First-principles data

tetragonal TiVMo6 (space group P4/mmm)
functional: PET-MAD-S 1.6 (machine-learned potential)
E_form: -0.13 eV/atom

tetragonal Sc2Au2CuAg (space group I4/mmm)
functional: PET-MAD-S 1.6 (machine-learned potential)
E_form: -0.57 eV/atom

GaB4N4P (space group R3m)
functional: PBEsol
E_form: -0.54 eV/atom

monoclinic SnCSi3 (space group Cm)
functional: TM
remark: doubtful: it includes the strain energy of another functional's geometry
E_form: 0.26 eV/atom

In3Al2P2As3 (space group R3m)
functional: r2SCAN
E_form: -0.47 eV/atom

tetragonal Hf4CuGa (space group I422)
functional: MACE-MPA-0 (machine-learned potential)
E_form: -0.25 eV/atom

monoclinic AsTe2 (space group C2/m)
functional: LDA
E_form: 0.04 eV/atom

trigonal Mg5ZnO6 (space group P31m)
functional: PBEsol
E_form: -2.51 eV/atom

TiGeP2O (space group Cc)
functional: HSE06
E_form: -0.77 eV/atom

cubic Sc3SiC (space group Pm-3m)
functional: SevenNet-l3i5 (machine-learned potential)
E_form: -0.73 eV/atom

cubic ordered Mg0.5Zn0.5Zr3O (space group Fm-3m)
functional: r2SCAN
E_form: -1.14 eV/atom

Cd6MgSe3Te4 (space group R3m)
functional: PBEsol
E_form: -0.52 eV/atom

Ti3MoIn2 (space group P4/mmm)
functional: PET-MAD-S 1.6 (machine-learned potential)
E_form: -0.24 eV/atom

cubic Zn3PbTe4 (space group P-43m)
functional: TPSS
E_form: -0.26 eV/atom

orthorhombic CaYC4 (space group Cmmm)
functional: WC
E_form: -0.12 eV/atom

orthorhombic Hf2CuGa (space group Amm2)
functional: LDA
remark: doubtful: it includes the strain energy of another functional's geometry
E_form: -0.32 eV/atom

tetragonal ZrAg2Ga (space group I4/mmm)
functional: r²SCAN+SOC
E_form: -0.12 eV/atom

cubic ordered Sr0.25Ca0.75Cl2 (space group Pm-3m)
functional: rVV10
E_form: -2.66 eV/atom

trigonal Li2RhO2F (space group P-3m1)
functional: RPA@r²SCAN
E_form: -1.98 eV/atom

tetragonal Li3ReO4 (space group I-42m)
functional: HSE06
E_form: -1.76 eV/atom

tetragonal Ba3Lu2Se6 (space group I4/mmm)
functional: r2SCAN
E_form: -2.20 eV/atom

MnAlO3 (space group R-3)
functional: LDA
remark: not the ground state; doubtful: it includes the strain energy of another functional's geometry
E_form: -2.58 eV/atom

tetragonal CGe13 (space group I-4m2)
functional: PET-OMat-S (machine-learned potential)
E_form: 0.19 eV/atom

orthorhombic CuZn2Al (space group Pmmn)
functional: r2SCAN
E_form: -0.06 eV/atom

Co2In2Ge (space group P-3m1)
functional: TPSS
remark: doubtful: it includes the strain energy of another functional's geometry
E_form: -0.06 eV/atom

trigonal CrZrAs2 (space group P-3m1)
functional: optPBE-vdW
E_form: -0.63 eV/atom

trigonal ordered SnS0.25Se1.75 (space group P3m1)
functional: SOGGA11
remark: doubtful: it includes the strain energy of another functional's geometry
E_form: -0.28 eV/atom

orthorhombic BaAg2GaSn (space group Imm2)
functional: HSE06
remark: doubtful: it includes the strain energy of another functional's geometry
E_form: -0.37 eV/atom

tetragonal Ag2HgGeTe4 (space group I-4)
functional: PBEsol
E_form: -0.06 eV/atom

CaScS2 (space group P63/mmc)
functional: r2SCAN
E_form: -2.22 eV/atom

HfTi4S4Se6 (space group P3m1)
functional: optB88-vdW
remark: doubtful: it includes the strain energy of another functional's geometry
E_form: -1.36 eV/atom

rhombohedral YNaSTe (space group R3m)
functional: PBEsol
E_form: -1.53 eV/atom